First-principles data

Ti5Si4 (Pnma) by DFT (r2SCAN) -> rms displacement at 298 K (Ti, a) 0.064 Å, rms displacement at 298 K (Ti, b) 0.064 Å, rms displacement at 298 K (Ti, c) 0.062 Å, rms displacement at 298 K (Si, a) 0.065 Å, rms displacement at 298 K (Si, b) 0.068 Å, rms displacement at 298 K (Si, c) 0.066 Å
EuSbO4 (P21/c), at 600 kelvin by DFT (r2SCAN) -> frequency below which heat is carried in 100 nm grains (50%) 70 cm-1, frequency below which heat is carried in 100 nm grains (90%) 297 cm-1
PtSi3P2 (P1), at 600 kelvin by DFT (r2SCAN) -> frequency below which heat is carried in 100 nm grains (50%) 79 cm-1, frequency below which heat is carried in 100 nm grains (90%) 169 cm-1
raspite-type PbWO4 by DFT (r2SCAN) -> mean phonon frequency (Pb) 73 cm-1, mean phonon frequency (W) 189 cm-1, mean phonon frequency (O) 438 cm-1
HfS2 (R-3m), at 600 kelvin by r2SCAN+rVV10 -> median free path (heat carriers) 28 nm, median speed (heat carriers) 2.9 km/s, median lifetime (heat carriers) 8.6 ps
GdMoO4 (I41/amd) by r2SCAN+U and HSE06 (remark: has imaginary modes) -> electronic permittivity 3.99, refractive index 2.00, birefringence 0.176, reflectance below the gap 0.111, electronic polarisability 10.6 Å³ per formula unit, highest polar longitudinal frequency 888 cm-1
Al2O3 (Pna21), p-type conduction by HSE06+SOC (remark: The holes are so heavy that they may hop rather than move in bands, which the calculation assumes) -> Seebeck coefficient at 600 K (doping 1e+18 per cm³) 834 μV/K, Seebeck coefficient at 600 K (doping 1e+19 per cm³) 636 μV/K, Seebeck coefficient at 600 K (doping 1e+20 per cm³) 437 μV/K, Seebeck coefficient at 600 K (doping 1e+21 per cm³) 238 μV/K
CuIn4AlSe8 (P-42m) by r2SCAN+rVV10 -> percent change of axes for 1 percent of volume (a) 0.34, percent change of axes for 1 percent of volume (c) 0.33